Computed values

Crystal	Symmetry	System	Method	Remark	Result
hexagonal Zn4CuIrSi2	No. 187	-	PET-OMAD-S (machine-learned potential)	without LO-TO splitting	highest optical phonon frequency at Γ 400 1/cm
tetragonal CdZnZrSc	No. 139	-	PET-MAD-S 1.6 (machine-learned potential)	-	wavenumber of the lowest-lying optical phonon at the Brillouin zone centre (negative if imaginary) 83.99 1/cm
orthorhombic PtRhMoTa	No. 47	-	SCAN+rVV10	-	volume 14.9 Å3/atom
tetragonal WZn2MgN4	No. 121	-	PBEsol	-	elastic stiffness constant C33 189.7 GPa; elastic stiffness constant C44 81.29 GPa; polycrystalline Poisson's ratio ν (Hill average) 0.315; longitudinal wave speed c_L in a polycrystal 5.913 km s⁻¹; S-wave velocity of the polycrystalline material 3.075 km s⁻¹; Debye temperature Θ_D from the average sound velocity 444.1 K
tetragonal PdNbHf	No. 129	-	PBEsol	doubtful	free-carrier plasma energy averaged over all directions 4.094 eV; unscreened plasma energy in the basal plane 4.162 eV
tetragonal Al2MgSe4	No. 121	-1.5% (001) biaxial strain	r2SCAN	-	wavenumber of the lowest-lying optical phonon at the Brillouin zone centre (negative if imaginary) 91.81 1/cm; direction-averaged optical dielectric constant 4.963; n_∞ (orientational average) 2.228; refractive index difference n_e − n_o -0.071
RbMg4SbBi2	P4/mmm	-	r2SCAN	doubtful: two programs disagree under PBEsol	direction-averaged optical dielectric constant 8.667; n_∞ (orientational average) 2.944
rhombohedral NiPtGe2Si2	No. 166	+2.4% uniaxial deformation along [0001], cell otherwise fixed	HISS	-	calculated band gap 0.00 eV
hexagonal Cs6Br5Cl	No. 189	-	PBEsol	-	average electron effective mass 0.37 mₑ
tetragonal CdLiCsS2	No. 119	-	r2SCAN	-	calculated lowest direct band-gap energy E_dir 2.684 eV
rhombohedral Al2Bi2BaO7	No. 155	+0.75% (0001) biaxial strain	HSE06	-	cell parameter a 5.566 Å; c-axis length 24.17 Å; volumetric mass density 5.542 g/cm^3; average nearest-neighbor distance ⟨d_NN⟩ 1.893 Å; minimum first-shell distance around Bi 2.060 Å; longest Bi bond length in the first coordination shell 2.060 Å
rhombohedral H3OCl	No. 160	-	rVV10	-	Γ-point frequency of the computational cell's topmost phonon branch 2914 1/cm